Calculated properties

| Compound | Symmetry | System | Method | Result |
|---|---|---|---|---|
| orthorhombic MgPt2Si2 | Cmcm | - | HSE06 | density of states within about 0.4 eV of the Fermi energy 0.195 states/eV per atom |
| monoclinic Ag2Au6GaSb | C2 | - | r²SCAN | atomic volume 18.2 Å³/atom |
| tetragonal MnAu9Cu2 | P4/mmm | - | r²SCAN | a-axis length 4.067 Å; cell length c 11.94 Å; mass density 16.43 g/cm³; avg. NN distance r_NN 2.832 Å; shortest Cu–X distance (X in the first shell) 2.810 Å; d_max from Cu to its first coordination shell 2.876 Å |
| hexagonal Co3Si | P63/mmc | +3% uniaxial strain along [0001], other dimensions held | r²SCAN | avg. NN distance r_NN 2.441 Å; shortest Si–X distance (X in the first shell) 2.446 Å; d_max from Si to its first coordination shell 2.461 Å |
| tetragonal V3Fe4 | I4/mmm | -1% biaxial strain in the (001) plane | PBEsol+DMFT | highest long-lived on-site d-electron moment in the paramagnetic (PM) phase 1.127 Bohr magnetons; instantaneous d-shell moment (maximum over sites) 2.010 Bohr magnetons; quasiparticle mass enhancement factor m*/m_b 2.504 |
| Rb2ZrClBr5 | I4mm | - | GGA-PBEsol | atomic volume 32.6 Å³/atom |
| tetragonal AgAlSiTe4 | I-4 | +2.4% uniaxial strain along [001] | SCAN+rVV10 | electron effective mass 0.47 mₑ |
| PtSSe | R3m | R3m order with 50% unlike pairs | rev-vdW-DF2 | relative energy vs. the R-3m ordering with 25% heteroatomic pairs -0.934 meV atom⁻¹ |
| trigonal C9Si7 | P3m1 | - | GGA-PBEsol | formation energy per atom 0.46 eV per atom |
| tetragonal HgFeRh4Al2 | P4/mmm | - | r²SCAN | magnetic moment 0.57 μ_B/atom |
| hexagonal Hf6SnBi2 | P-62m | - | r²SCAN | atomic volume 22.8 Å³/atom |
| orthorhombic Pd3Cu3Au2 | Cmmm | +1% biaxial strain in the (001) plane | SevenNet-l3i5 (machine-learned potential) | ΔE vs. the undeformed cell 1.104 meV atom⁻¹; ⟨σ_∥⟩ (tension positive) 1.155 GPa |